Crystal, Case, Functional, Ionization potential [eV]
SnMoS₄, free-standing 2D crystal, r²SCAN, 5.96
cadmium difluoride (CdF₂), free-standing 2D crystal, r²SCAN, 9.14